First-principles data

crystal & system & theory & remark & core-level Zn 2p3/2 binding energy (from the vacuum level of the adsorbate-free surface, calibrated to one measured line) [eV] \\
\hline
bare a-InGaZnO4 & surface Zn atom (bonded to 3 O, and to Cl of the adsorbate; 1.5 Å below the adsorbate-free surface's top heavy atom; one of 2 alike) beside reacted SiMe3Cl (split into C3H9Si (on O) and Cl (on Zn)), adsorbed at a surface density of 0.86 × 10¹⁴ per cm² & PBEsol ΔSCF on r2SCAN+rVV10 geometries & its lab check passed, but had no case like this; one small patch, and a learned potential made the glass; its calibration, in a metal, may not carry over; other products may be lower & 1027.33 \\
clean wurtzite ZnO(10-10) & surface Zn atom (bonded to 3 O, and to N of the adsorbate; 0.2 Å above the adsorbate-free surface's top heavy atom) beside the adsorbed product of the step Hf(NMe2)3* → Hf(NMe2)2* + NMe2* (earlier: Hf(NMe2)4 dissociates at its bond to NMe2), adsorbed at a surface density of 0.75 × 10¹⁴ per cm² & PBEsol ΔSCF on r2SCAN+rVV10 geometries & its lab check passed, but had no case like this; its calibration, in a metal, may not carry over; the product may have lower forms & 1026.80 \\